Simulation summary

AgBiF<sub>4</sub> [I4<sub>1</sub>/amd], (213) face by DFT-r2SCAN => surface energy 0.38 J/m2
LaNb<sub>2</sub>O<sub>6</sub> [Pnma], (101) face by DFT-r2SCAN => surface energy 1.06 J/m2
Mn<sub>4</sub>Pd<sub>2</sub>Cu<sub>2</sub>N [I4/mmm], (114) face by DFT-r2SCAN => surface energy 1.64 J/m2
Mn3FeTiN4 [Cmm2], (100) surface by DFT-r2SCAN (remark: perhaps lowered by a distortion) => surface energy 1.29 J/m2
NaY<sub>3</sub>Fe<sub>4</sub>Sn<sub>12</sub> [Pm-3n], (100) face by DFT-r2SCAN => surface energy 0.72 J/m2
monoclinic NbFeCaSrO6 [C2/c], (100) face by DFT-r2SCAN => surface energy 2.06 J/m2
CoNi6Ga [P4/mmm], (113) surface by DFT-r2SCAN => surface energy 2.13 J/m2
scandium(III) sulfide (Sc<sub>2</sub>S<sub>3</sub>) [C2/m], (010) face by r²SCAN+rVV10 => surface energy 0.73 J/m2
Cr<sub>2</sub>Se<sub>2</sub>S [P2<sub>1</sub>/m], (10-1) face by r²SCAN+rVV10 => surface energy 0.47 J/m2
LiZnAsSe<sub>4</sub> [I-4], (112) face by DFT-r2SCAN => surface energy 0.29 J/m2
Sm<sub>5</sub>Fe<sub>2</sub>Ga [I4/mcm], (100) face by DFT-r2SCAN => surface energy 1.00 J/m2
K<sub>4</sub>Na<sub>2</sub>Hg<sub>3</sub>PbSn<sub>2</sub> [Cmcm], (001) face by r²SCAN+rVV10 => surface energy 0.18 J/m2
Fe<sub>9</sub>BeAl<sub>17</sub> [I4mm], (103) face by DFT-r2SCAN => surface energy 1.67 J/m2
ScPdAs [F-43m], (100) face by DFT-r2SCAN => surface energy 1.24 J/m2
Li<sub>4</sub>SrIn<sub>4</sub>Ge<sub>4</sub> [P-3m1], (10-11) face by DFT-r2SCAN => surface energy 0.57 J/m2
MnNb<sub>4</sub>C<sub>4</sub>(001) surface [I4/m] by DFT-r2SCAN => surface energy 1.87 J/m2
Cs<sub>6</sub>BaCl<sub>8</sub> [Fm-3m], (100) face by DFT-r2SCAN => surface energy 0.12 J/m2
Sr3Ti4Si16N28 [P-43m], (100) surface by DFT-r2SCAN => surface energy 1.68 J/m2
BaY<sub>2</sub>MnHPO<sub>2</sub>F<sub>2</sub> [R3m], (01-12) face by DFT-r2SCAN (remark: may be polar) => surface energy 0.71 J/m2
MgZnSnSb<sub>2</sub>Te [P3m1], (10-11) face by r²SCAN+rVV10 => surface energy 0.59 J/m2
CrRu<sub>3</sub>Si<sub>2</sub> [P-3m1], (10-10) face by DFT-r2SCAN => surface energy 2.61 J/m2
Cu<sub>2</sub>MgGeSe<sub>4</sub> [Pmn2<sub>1</sub>], (110) face by r²SCAN+rVV10 => surface energy 0.43 J/m2
L12 CrPt<sub>3</sub> [Pm-3m], (221) face by DFT-r2SCAN => surface energy 2.03 J/m2
Hf<sub>2</sub>Ni<sub>9</sub>Ge [P4/mmm], (001) face, ISPIN = 1 by DFT-r2SCAN => surface energy 2.26 J/m2
Co<sub>2</sub>VSi [Fm-3m], (331) face by DFT-r2SCAN => surface energy 2.63 J/m2
ordered HfTe<sub>0.5</sub>Se<sub>0.5</sub> [P-6m2], (0001) face by DFT-r2SCAN => surface energy 1.20 J/m2
FePtGa [P63/mmc], (10-12) surface by DFT-r2SCAN => surface energy 1.39 J/m2
LiHgBi [Pnma], (301) face by r²SCAN+D4 => surface energy 0.40 J/m2
GaTi<sub>4</sub>N<sub>3</sub> [P6<sub>3</sub>/mmc], (20-21) face by DFT-r2SCAN => surface energy 2.28 J/m2
Sc<sub>4</sub>Co<sub>2</sub>Pd<sub>5</sub>Sn<sub>4</sub> [P-42m], (101) face by DFT-r2SCAN => surface energy 1.33 J/m2
YbSc2S4 [Pnma], (102) surface by DFT-r2SCAN => surface energy 0.79 J/m2
CuZnVO<sub>4</sub> [R3], (10-11) face by r²SCAN+U+rVV10 (remark: may be polar) => surface energy 1.10 J/m2